Computed values

Cd5S4Se [Cm] | PBEsol | theoretical width of the largest electronic gap close to E$_F$ 0.656 eV | theoretical HOMO-LUMO gap 0.656 eV
orthorhombic RhIrO$_4$(0 1 0) surface [Cmmm], film thickness 12.9 Å | PW91 | DOS near E$_F$ (about ±0.2 eV) 0.681 states/eV per atom